Calculated properties

DFT-r2SCAN gives monoclinic C2Si3 (Cm) ([100] axis strained uniaxially by -3.6%) a N(E) within ~0.2 eV of EF of 0.104 states/eV per atom.